| formula | symmetry | case | theory | result |
|---|---|---|---|---|
| NZn | F4̄3m, cubic | - | r²SCAN | density of states within about 0.2 eV of the Fermi level 0.745 states/eV per atom; mean Fermi velocity 4.695 10⁵ m/s |
| Ag₂HgS₃SeSn | Cm, monoclinic | [010] axis strained uniaxially by +2% | GGA-PBEsol | lowest optical phonon at the zone centre (negative if imaginary) 22.45 cm⁻¹ |
| AsCl₅Fr₂O | I4mm, tetragonal | - | PET-MAD-S 1.6 (machine-learned potential) | volume 29 Å³ per atom |
| RbAuSeS2 | C2/c | - | DD-RSH-CAM | theoretical band gap 3.1 eV |